- Sr4Y3Sc5O16 (No. 6): AK13 calculated VBM–CBM gap 4.42 eV
- CGe3Si6 (No. 44): DFT-HSE06 calculated VBM–CBM gap 0.48 eV
- ordered In0.75Al0.25As0.75Sb0.25 (No. 160): DFT-r2SCAN calculated VBM–CBM gap 0.00 eV
- CaPb2I6 (No. 12): HISS calculated VBM–CBM gap 3.50 eV